Crystal; Symmetry; System; Functional; Remark; Result; measured
AlF(N(CH3)2)2 adsorbed on the mixed Al–Ir termination of IrAl(110); -; -; optB88-vdW//rev-vdW-DF2; the same calculation in rev-vdW-DF2 missed its lab check on binding energies; "harmonic free energy of adsorption at 10 Pa and 200 °C -1.55 eV; harmonic free energy of adsorption at 10 Pa and 300 °C -1.23 eV; harmonic free energy of adsorption at 10 Pa and 400 °C -0.92 eV"; -
ceria (CeO2); Fm-3m; interstitial Cr; r2SCAN with HSE06 band edges; "a lower state may be missing; less sure for a partly filled d or f shell; r2SCAN misplaces the host's 4f levels; the host's gap may be too narrow"; "charge-state transition level (2+/3+) referenced to the VBM 2.37 eV; charge-state transition level (2+/3+) under the CBM 1.26 eV"; -
gas-phase ligand-exchange reaction NbBr5 + Si2H6 → NbHBr4 + SiH3SiH2Br; -; -; transition-state theory with Eckart tunneling on ωB97M-V//ωB97X-D3(BJ); not checked against measurements; "decadic logarithm of the fraction of reactive collisions in the infinite-pressure limit at 100 °C -13.6; decadic logarithm of the fraction of reactive collisions in the infinite-pressure limit at 200 °C -11.9; decadic logarithm of the fraction of reactive collisions in the infinite-pressure limit at 300 °C -10.7; decadic logarithm of the fraction of reactive collisions in the infinite-pressure limit at 400 °C -9.9"; -
gas-phase dipolar dissociation e⁻ + SnCl2(CO) → SnCl2⁻ + CO⁺ + e⁻; -; -; ωB97M-V//ωB97X-D3(BJ); not checked against measurements; 0 K thermochemical limit for the reaction 12.79 eV; -
tetragonal (P42/nmc) Hf0.5Zr0.5O2 doped with 6.25 at.% Ce (cation basis); -; stress-free, one quasi-random Hf15Zr15Ce2O64 cell; r2SCAN+rVV10; not checked against measurements; ε∞ (mean) 5.08; -
NiSi (nickel monosilicide); Pnma, #62; (100)-oriented surface, outer planes as cut: Si/Si/Ni/Ni at depths of 0.0/0.7/1.6/1.7 Å, axes: 5.2 × 3.4 × 5.6 Å; optB88-vdW//rev-vdW-DF2; not checked against measurements; workfunction 5.17 eV; NiSi (Pnma): work function = 4.7 eV
HCOOH on Cl-precovered Rh(111) (6.0 Cl/nm²); -; 1.01 nm² cell; rev-vdW-DF2; this method missed its lab check on clean surfaces; energy of adsorption (negative = exothermic) -0.69 eV; -
interstitial O at the Σ3 (112)[1-10] symmetric tilt grain boundary in CsCl-type RuAl; -; one solute atom per 0.87 nm²; RPBE; not checked against measurements; ΔW_sep per solute atom (Rice-Wang), solute at the most stable site of either fracture surface, negative for embrittlement -2.16 eV; -
H at an interstitial site in amorphous In-Zn oxide (In:Zn = 2:1 at. ratio); -; 168-atom sample no. 4, Fermi level at the conduction band minimum, against ½H2; HSE06 (relaxed in HSE06); "a learned potential made the glass; not checked against measurements"; "formation energy at the most stable site in charge state +1 -1.60 eV; E_form at the most stable site (q = -1, hydride only for q = -1) 0.64 eV; formation energy of the charge -1 defect at its most stable site as an OH group with two electrons trapped alongside 0.19 eV"; -
gas-phase ligand-exchange reaction GaF3 + BCl3 → GaClF2 + BCl2F; -; -; ωB97X-D3(BJ); -; "ΔSr(T = 298 K, P = 1 bar) 17.9 J/(mol K); ΣZPE(products) − ΣZPE(reactants) 1.9 kJ/mol"; -
MoCl4 adsorbed on Mo(110) precovered with 10.7 NH per nm²; -; 1.12 nm² cell; r2SCAN+rVV10//rev-vdW-DF2; "the same calculation in rev-vdW-DF2 missed its lab check on clean surfaces; the layer rearranges into a higher form than its reference, and a lower one may exist; an adsorbed state may be short-lived"; energy of adsorption (negative = exothermic) -2.50 eV; -
HCl-mediated Ga–As bond scission in the GaAs model cluster Ga(OH)2(H2O)-AsH2 in water; -; 3 further explicit waters, etchant at 1 mol/L, its parts already together, direct path with no adduct; ωB97M-V/C-PCM//B3LYP-D4; "this method missed its lab check; a lower path may exist; the metal has fewer neighbors than in many solids, so may react far more easily than its film; the metal may hold too few waters; ωB97M-V's barriers on metals are below measured ones"; "free energy of activation ΔG_act (25 °C, max. rise from reactants or any prior minimum, even off-path) 103.7 kJ/mol; lg(k/s⁻¹) per bond from Eyring theory at 25 °C and c(preassociated etchant) = 1 mol/L -5.4"; -